Computed values

[r2SCAN] Mg3ZnGe8O20 in Pm: theoretical band gap = 3.29 eV